Simulation summary

Sc2AuSi2 [P4/mbm, No. 127] by r2SCAN meta-GGA → Si–Si nearest-neighbor distance 2.35 angstrom, first-neighbor distance r(Au–Si) 2.57 angstrom, first-neighbor distance r(Sc–Si) 2.76 angstrom
SrAg4Al4 [I4/m] by r2SCAN meta-GGA → first-neighbor distance r(Ag–Al) 2.59 angstrom, first-neighbor distance r(Sr–Ag) 3.41 angstrom
Zr10WSb5 [I422] by r2SCAN meta-GGA → first-neighbor distance r(W–Sb) 2.82 angstrom, Zr–Zr nearest-neighbor distance 2.82 angstrom, first-neighbor distance r(Zr–W) 2.90 angstrom, first-neighbor distance r(Zr–Sb) 2.93 angstrom
LaCoIrSn2 [P4/nmm] by r2SCAN meta-GGA → first-neighbor distance r(Co–Sn) 2.51 angstrom, first-neighbor distance r(Ir–Sn) 2.65 angstrom, first-neighbor distance r(La–Sn) 3.38 angstrom
Ba3Au3Zn8 [Immm] by r2SCAN meta-GGA → Zn–Zn nearest-neighbor distance 2.52 angstrom, first-neighbor distance r(Au–Zn) 2.57 angstrom, first-neighbor distance r(Ba–Au) 3.20 angstrom
ordered Ba0.5Ca0.5InCl3 [R3, No. 146] by r2SCAN+rVV10 → first-neighbor distance r(Ca–Cl) 2.72 angstrom, first-neighbor distance r(In–Cl) 2.95 angstrom, first-neighbor distance r(Ba–Cl) 3.01 angstrom
InTiMoO6 [P42nm, No. 102] by r2SCAN+U → first-neighbor distance r(Mo–O) 1.91 angstrom, first-neighbor distance r(Ti–O) 1.93 angstrom, first-neighbor distance r(In–O) 2.09 angstrom
Ba2SmCu3O7 [Pmmm, No. 47] by r2SCAN meta-GGA → first-neighbor distance r(Cu–O) 1.85 angstrom, first-neighbor distance r(Sm–O) 2.43 angstrom, first-neighbor distance r(Ba–O) 2.75 angstrom
Y6Co2Sb [Immm, No. 71] by r2SCAN meta-GGA → Co–Co nearest-neighbor distance 2.21 angstrom, first-neighbor distance r(Y–Co) 2.72 angstrom, first-neighbor distance r(Y–Sb) 3.10 angstrom
Ba3Sr3Sb2P4 [P-62m, No. 189] by r2SCAN+rVV10 → P–P nearest-neighbor distance 2.31 angstrom, Sb–Sb nearest-neighbor distance 2.85 angstrom, first-neighbor distance r(Sr–P) 3.06 angstrom, first-neighbor distance r(Ba–P) 3.38 angstrom
La4CrOS6 [Cm, No. 8] by r2SCAN meta-GGA → first-neighbor distance r(La–O) 2.36 angstrom, first-neighbor distance r(Cr–S) 2.43 angstrom, first-neighbor distance r(La–S) 2.82 angstrom
RbKCuF4 [Cmcm, No. 63] by r2SCAN+U → first-neighbor distance r(Cu–F) 1.90 angstrom, first-neighbor distance r(Rb–F) 2.72 angstrom, first-neighbor distance r(K–F) 2.74 angstrom
MnAs2 [Pnnm, No. 58] by r2SCAN meta-GGA → As–As nearest-neighbor distance 2.42 angstrom, first-neighbor distance r(Mn–As) 2.50 angstrom
TaCoNi4 [P6/mmm] by r2SCAN meta-GGA → Ni–Ni nearest-neighbor distance 2.31 angstrom, first-neighbor distance r(Ta–Co) 2.48 angstrom
FePt9In2 [P4/mmm, No. 123] by r2SCAN meta-GGA → first-neighbor distance r(Fe–Pt) 2.72 angstrom, Pt–Pt nearest-neighbor distance 2.72 angstrom, first-neighbor distance r(Pt–In) 2.81 angstrom
ZrAuAl [Pnma, No. 62] by r2SCAN meta-GGA → first-neighbor distance r(Au–Al) 2.54 angstrom, first-neighbor distance r(Zr–Au) 2.95 angstrom
FeRh2 [Cm, No. 8] by r2SCAN meta-GGA → first-neighbor distance r(Fe–Rh) 2.56 angstrom, Rh–Rh nearest-neighbor distance 2.63 angstrom
Sr2N2Br [C2/c, No. 15] by r2SCAN meta-GGA → N–N nearest-neighbor distance 1.32 angstrom, first-neighbor distance r(Sr–N) 2.38 angstrom, first-neighbor distance r(Sr–Br) 3.20 angstrom
Rb2PaNpO6 [P4/mmm, No. 123] by r2SCAN meta-GGA → first-neighbor distance r(Np–O) 2.13 angstrom, first-neighbor distance r(Pa–O) 2.17 angstrom, first-neighbor distance r(Rb–O) 3.02 angstrom
C12H9ClN2O4 [P-1, No. 2] by r2SCAN+rVV10 → first-neighbor distance r(H–N) 1.02 angstrom, first-neighbor distance r(C–H) 1.08 angstrom, first-neighbor distance r(C–N) 1.32 angstrom, C–C nearest-neighbor distance 1.36 angstrom, first-neighbor distance r(O–Cl) 1.44 angstrom
Ca3Pt2Ag [P4/mmm, No. 123] by r2SCAN meta-GGA → first-neighbor distance r(Ca–Pt) 2.98 angstrom, first-neighbor distance r(Ca–Ag) 3.19 angstrom
ScPt2In [P63/mmc] by r2SCAN meta-GGA → Pt–Pt nearest-neighbor distance 2.68 angstrom, first-neighbor distance r(Sc–Pt) 2.72 angstrom, first-neighbor distance r(Pt–In) 2.83 angstrom
SmCuPCl [R-3m] by r2SCAN+rVV10 → first-neighbor distance r(Cu–P) 2.38 angstrom, first-neighbor distance r(Sm–P) 2.78 angstrom, first-neighbor distance r(Sm–Cl) 2.85 angstrom
Fr3Hg2F9 [P-3m1] by r2SCAN meta-GGA → first-neighbor distance r(Hg–F) 2.12 angstrom, first-neighbor distance r(Fr–F) 3.15 angstrom
La2Fe2Si2B [C2/m, No. 12] by r2SCAN meta-GGA → first-neighbor distance r(Fe–B) 1.90 angstrom, first-neighbor distance r(Fe–Si) 2.30 angstrom, first-neighbor distance r(La–B) 2.79 angstrom
CaGa2Te4 [I422, No. 97] by r2SCAN+rVV10 → first-neighbor distance r(Ga–Te) 2.63 angstrom, first-neighbor distance r(Ca–Te) 3.40 angstrom
Sr2PtCu3Ge4 [P-4m2] by r2SCAN meta-GGA → first-neighbor distance r(Cu–Ge) 2.49 angstrom, first-neighbor distance r(Pt–Ge) 2.51 angstrom, first-neighbor distance r(Sr–Cu) 3.28 angstrom
Sr8IrAg2 [C2/m, No. 12] by r2SCAN+rVV10 → Ag–Ag nearest-neighbor distance 2.86 angstrom, first-neighbor distance r(Sr–Ir) 2.87 angstrom, first-neighbor distance r(Sr–Ag) 3.18 angstrom
SrMg3Al8 [P3m1, No. 156] by r2SCAN meta-GGA → Al–Al nearest-neighbor distance 2.68 angstrom, first-neighbor distance r(Mg–Al) 3.12 angstrom, first-neighbor distance r(Sr–Al) 3.23 angstrom
Ba4Ta3VO12 [Im-3m, No. 229] by r2SCAN+U → first-neighbor distance r(Ta–O) 1.97 angstrom, first-neighbor distance r(V–O) 2.12 angstrom, first-neighbor distance r(Ba–O) 2.89 angstrom
NaNi2CoO6 [C2/m] by r2SCAN+U → first-neighbor distance r(Ni–O) 1.86 angstrom, first-neighbor distance r(Co–O) 1.89 angstrom, first-neighbor distance r(Na–O) 2.42 angstrom
Ta2Mn5AlB2 [P4/mbm, No. 127] by r2SCAN meta-GGA → first-neighbor distance r(Mn–B) 2.13 angstrom, first-neighbor distance r(Ta–B) 2.49 angstrom, first-neighbor distance r(Mn–Al) 2.54 angstrom